{"formula": "YAl2", "sg": "Fd-3m", "case": "aluminum–yttrium divacancy", "xc": "RPBE", "remark": "not checked against measurements", "complex binding energy for Al vacancy and Y vacancy (isolated defects minus complex) [eV]": 0.24}
{"formula": "Al3Ti", "sg": "I4/mmm", "case": "Ti on Al's site paired with one Al vacancy, D022 structure", "xc": "RPBE", "remark": "not checked against measurements; its lowest form is Ti vacancy plus 2 × Ti on Al's site; uses lower magnetic states in which it wasn't relaxed", "complex binding energy for Ti vacancy and 2 × Ti on Al's site (isolated defects minus complex) [eV]": 0.80}